{"compound": "YAgSn", "space_group": "P63mc", "system": "+2.4% biaxial strain in the (0001) plane", "method": "DFT-r2SCAN", "volume per atom [A^3/atom]": 24.6}